Simulation summary

Crystal; System; Functional; Remark; Result
clean Mo(110) surface; "surface Mo atom (bonded to H and 10 Mo; level with the adsorbate-free surface's top heavy atom; one of 2 alike) beside reacted NiCp2 (split into C10H9Ni (on Mo) and H (on Mo)), adsorbate coverage of 0.89 per nm²"; r2SCAN ΔSCF on r2SCAN+rVV10 geometries; "its lab check passed, but had no case like this; other products may be lower"; "core-level Mo 3d5/2 binding energy (from the Fermi level, calibrated to one measured line) 227.70 eV; core-level Mo 3d5/2 binding-energy shift (relative to the substrate's own line) -0.20 eV; initial-state part of the Mo 3d5/2 shift (relative to the substrate's own line) -0.13 eV; final-state (screening) part of the Mo 3d5/2 shift (relative to the substrate's own line) -0.07 eV"
bare θ-TaN(0001), ending in Ta; "Mo atom (in Cl2Mo; bonded to 2 Cl, and to 3 Ta of the surface) of reacted MoCl5 (split into Cl2Mo (on Ta) and 3 × Cl (on Ta)), adsorbate coverage of 1.12 per nm²"; r2SCAN ΔSCF on r2SCAN+rVV10 geometries; "its lab check passed, but had no case like this; the surface is metastable, as it has a lower form; its calibration, in a metal, may not carry over; other products may be lower; less sure for a transition metal in a compound"; core-level Mo 3d5/2 binding energy (from the Fermi level, calibrated to one measured line) 227.26 eV